Calculated properties

Task: estimate the DFT-r2SCAN result for the Pt-Cu compound Pt₂Cu (space group C2/c, No. 15).
Answer: near-Fermi-level density of states (DOS, window half-width ≈ 0.2 eV) 1.058 states/eV per atom, orientationally averaged unscreened plasma frequency 4.731 eV and mean ρ_0 × λ over crystal directions 8.687 10⁻¹⁶ Ω m²

Q: What does DFT-HSE06 give for Sr2LaFe3O9 (space group P-3m1)?
A: The net spin moment is 0.87 μB/atom.

Task: estimate the DFT-HSE06 result for the beryllium zinc selenide BeZnSe₂ (space group Pmc2₁, No. 26).
Answer: E_form -0.88 eV per atom

Task: estimate the DFT-r2SCAN result for the lutetium aluminum tantalum oxide LuAlTa₂O₈ (space group Imm2, No. 44) (lattice fixed to that of ScAlTa₂O₈).
Answer: average nearest-neighbour interatomic distance 1.943 Å and mean Lu-site bond distance (CN = 6) 2.128 Å

Task: estimate the SevenNet-0 (machine-learned potential) result for Hf₆N₂O (space group P3̄1m, No. 162).
Answer: E_form -1.47 eV per atom

Q: What does DFT (LDA) give for CoCuAl2 (space group P4/mmm)?
A: The V/N is 11.7 Å³/atom.

Task: estimate the DFT-PBEsol result for the sodium lutetium niobium oxide NaLu₂NbO₆ (space group R3, No. 146).
Answer: elastic stiffness constant C33 152.4 GPa, elastic stiffness constant C44 52.61 GPa, Poisson's ratio (Voigt–Reuss–Hill average) 0.280, polycrystalline longitudinal elastic wave velocity v_l 5.075 km/s, S-wave velocity of the polycrystalline material 2.803 km/s and Debye temperature from elastic constants 395.0 K

Task: estimate the DFT-r2SCAN result for the La-Y-Co compound LaYCo (space group Immm, No. 71) (under 6 GPa).
Answer: lattice parameter along the a axis 3.517 Å, unit cell dimension b 6.835 Å, cell length c 11.59 Å, D_calc 6.835 g/cc, average nearest-neighbour interatomic distance 2.606 Å and shortest bond length from Co to its first coordination sphere 2.517 Å

Task: estimate the SevenNet-0 (machine-learned potential) result for the Co-Pt compound Co₅Pt (space group Cmmm, No. 65).
Answer: softest optical mode frequency at q = 0 (negative if unstable) 102.7 1/cm

Task: estimate the PET-OMAD-S (machine-learned potential) result for SSbTe (space group C2/m, No. 12) (lattice fixed to that of BiTeS) (remark: without LO-TO splitting).
Answer: highest Γ-point phonon frequency 288 1/cm

Q: What does TM give for the lanthanum cobalt zinc germanide La₂Co₄ZnGe₃ (space group P4̄m2, No. 115)?
A: The near-Fermi-level density of states (DOS, window half-width ≈ 0.2 eV) is 0.941 states/eV per atom.

Q: What does r2SCAN+D3(BJ) give for Sc5InAlN7 (space group R3m) (remark: doubtful: it includes the strain energy of another functional's geometry)?
A: The E_form is -1.78 eV per atom.